First-principles data

crystal; space group; functional; result
Pb3Cd3Se2STe3; Cm; DFT-PBE; "mean nearest-neighbour (NN) distance of selenium for a coordination number of 6 3.015 angstrom; mean nearest-neighbour (NN) distance of sulfur for a coordination number of 6 2.939 angstrom"
Mg3ZnSe2S2; Cmmm; DFT-PBEsol; mean nearest-neighbour (NN) distance of selenium for a coordination number of 6 2.646 angstrom
La3Se2S; Immm; DFT-PBE; mean nearest-neighbour (NN) distance of selenium for a coordination number of 6 3.044 angstrom
Pb4Sn2S4TeSe; C2; DFT-PBEsol; "mean nearest-neighbour (NN) distance of selenium for a coordination number of 6 3.005 angstrom; mean nearest-neighbour (NN) distance of tellurium for a coordination number of 6 3.106 angstrom"